At the SCAN level, Nb2RhAl3 (space group P63/mmc) (remark: doubtful: it includes the strain energy of another functional's geometry) shows an E_form of -0.74 eV per atom. According to DFT (PBEsol), W substituting for Sc (8-fold site) in Sc4Pt3Ag (space group R-3m) (1 in 16) has a substitution energy of 3.20 eV.